Q: What does r2SCAN+rVV10 give for the band of the bend of OH bonded to Si (mixed with the Si-O stretch of OH bonded to Si; 2 modes per cell) at the reacting site after the step O-H* + O-HfI3* → (O)2HfI2* + HI (earlier: HfI4 binds at O-H and loses I as HI) on amorphous SiO2 with 4.1 OH per nm² (1.5 nm² cell) (remark: such values missed their lab check in r2SCAN+rVV10; one small patch, and a learned potential made the glass; the product may have lower forms; less sure, as it couples to atoms that were held)?
A: The harmonic wavenumber of the band's lowest mode is 866 cm-1, the harmonic wavenumber of the band's highest mode is 894 cm-1, the harmonic wavenumber (as seen by a field normal to the surface) is 866 cm-1 and the harmonic wavenumber (as seen by a field parallel to the surface) is 887 cm-1.

Task: estimate the r2SCAN+rVV10 result for the band of the antisymmetric Si-N stretch of NH2 bonded to two Si (mixed with the bend of NH bonded to two Si; 2 modes per cell) at the reacting site after the step N-MoF5* + N2H4 → N-MoF4(NHNH2)* + HF (earlier: MoF6 binds at N-H and loses F as HF; one surface proton had also moved) on β-Si3N4(0001) with 6.0 NH2 and 6.0 NH per nm² (1.5 nm² cell) (remark: such values missed their lab check in r2SCAN+rVV10; the product may have lower forms; less sure, as it couples to atoms that were held).
Answer: harmonic wavenumber of the band's lowest mode 724 cm-1 and harmonic wavenumber of the band's highest mode 737 cm-1